DFT results

## tetragonal copper mercury iodide Cu$_2$HgI$_4$ (P$\bar{4}$2m), sulfur replacing iodine (S$_\text{I}$), 1 out of 16
r²SCAN results
a-axis length: 6.044 angstrom
c-axis lattice parameter: 6.274 angstrom
average of the 3 shortest interatomic distances from the doping site: 2.265 angstrom
ΔV$_{atom}$/V$_{atom}$: -2.626 %

## tetragonal Co-Pd compound Co$_5$Pd$_3$ (I4/mmm), nickel replacing cobalt (Ni$_\text{Co}$) (next to 8 Co and 4 Pd), with 20% nickel
GGA-PBEsol results
a-axis length: 5.148 angstrom
c-axis lattice parameter: 7.350 angstrom
average of the 12 shortest interatomic distances from the doping site: 2.582 angstrom
ΔV$_{atom}$/V$_{atom}$: -0.035 %

## Ru2PtNiAl4 (P4/mmm), Li substituting for Ni, 1 in 4
r²SCAN results
a-axis length: 3.026 angstrom
c-axis lattice parameter: 11.59 angstrom
average of the 14 shortest interatomic distances from the doping site: 2.760 angstrom
ΔV$_{atom}$/V$_{atom}$: 0.933 %

## tetragonal Zn-Ga-Al compound ZnGa$_3$Al$_{12}$ (P4/mmm)
r²SCAN results
a-axis length: 4.033 angstrom
c-axis lattice parameter: 15.78 angstrom

## rhombohedral Sc$_2$GeSe$_4$ (R3m), arsenic replacing selenium (As$_\text{Se}$) (site 1 of 4), 1 out of 16
r2SCAN+rVV10 results
a-axis length: 3.814 angstrom
c-axis lattice parameter: 39.74 angstrom
average of the 3 shortest interatomic distances from the doping site: 2.516 angstrom
ΔV$_{atom}$/V$_{atom}$: -2.164 %

## perovskite ZnKF$_3$ (Pm$\bar{3}$m)
GGA-PBEsol results
a-axis length: 4.058 angstrom
measured: a = 4.06 Å (perovskite, cubic or pseudocubic cell)

## Mg5In6Ga (Immm)
r²SCAN results
a-axis length: 4.511 angstrom
lattice constant b: 8.891 angstrom
c-axis lattice parameter: 13.52 angstrom

## Mg3Sc4Al (P4/mmm)
r²SCAN results
a-axis length: 3.525 angstrom
c-axis lattice parameter: 14.27 angstrom

## YSc4N5 (R-3m), C substituting for N (site 1 of 3), 1 in 15
r²SCAN results
a-axis length: 3.250 angstrom
c-axis lattice parameter: 39.97 angstrom
average of the 6 shortest interatomic distances from the doping site: 2.365 angstrom
ΔV$_{atom}$/V$_{atom}$: 0.788 %

## Heusler AlCo$_2$Nb
GGA-PBEsol results
a-axis length: 5.895 angstrom
measured: a = 5.946 Å (L2_1 (Heusler))

## monoclinic manganese titanium selenide Mn$_2$TiSe$_4$ (Cm)
r²SCAN results
a-axis length: 13.80 angstrom
lattice constant b: 3.700 angstrom
c-axis lattice parameter: 6.590 angstrom
D$_{calc}$: 5.253 g/cm3
average nearest-neighbour interatomic distance: 2.589 angstrom
conventional-cell β: 117.1 degrees

## L1₂-ordered AgPt$_3$, nickel replacing silver (Ni$_\text{Ag}$), 1 out of 8
r²SCAN results
a-axis length: 3.956 angstrom
average of the 12 shortest interatomic distances from the doping site: 2.746 angstrom
ΔV$_{atom}$/V$_{atom}$: -1.121 %